Calculations on Ta4Si3 (P-31m, no. 162) with r2SCAN yield a net moment of 0.00 μB per atom.

Calculations on the (110) surface of FeSi (C2/m) with r2SCAN yield a surface energy of 1.87 J/m².

With r2SCAN, we obtain for RhRu2O6 (P21/c, no. 14) a largest atomic moment of 0.69 μB, a magnetisation of 0.00 T, a size of the spin polarisation at Fermi level of 0.00 % and a lead of parallel spins over the best other order of -35 meV per magnetic atom.

With r2SCAN, we obtain for LaVO3 (Pnma) a density of 6.56 g/cm³, an energy above competing phases of -55 meV/atom and a cohesive energy of 6.72 eV/atom.

Calculations on zinc-blende CdTe (F-43m) with HSE06 yield a calculated band gap of 1.57 eV. When CdTe (F-43m) is measured, the band gap is 1.47 eV (zinc blende, 298 K).

Calculations on the (101) surface of Al2O3 (Cmc21) with r2SCAN (remark: may be polar) yield a surface energy of 1.43 J/m². Experiment gives Al2O3 (phase not stated) a mean surface energy of 0.905 J/m² (face).

With HSE06, we obtain for MnTiN2 (Pna21, no. 33) a calculated band gap of 2.50 eV.

With r2SCAN+rVV10, we obtain for Mo3Bi (C2/m) a net moment of 0.00 μB per atom.

With r2SCAN+U, we obtain for NiScRhO5 (P-1, no. 2) an energy of formation of -1.83 eV per atom.

Calculations on Bi4Tc3O12 (Aea2, no. 41) with HSE06 yield a calculated least direct gap of 2.55 eV, a density of 8.65 g/cm³ and an energy above competing phases of 45 meV/atom.

With r2SCAN, we obtain for the Nb4V3Mn11 (11-21) surface (P-3m1, no. 164) a surface energy of 2.18 J/m².

With r2SCAN, we obtain for RbNdTa2O6 (Pm) a volume of 15.1 Å³ per atom.

With HSE06+D3, we obtain for C6H2O2N4Se9S2 (C2, no. 5) an energy of formation of 0.04 eV per atom.

With r2SCAN, we obtain for AlB8 (R-3m, no. 166) a volume of 7.3 Å³ per atom.

Calculations on InGeTe3 (P-31m) with the RPA on a reaction (on r2SCAN's orbitals) yield an energy to give off solid Te by the RPA of 0.18 eV per Te atom.

Calculations on the Sr2Ru2O7 (110) surface (Fd-3m, no. 227) with r2SCAN yield a surface energy of 1.05 J/m².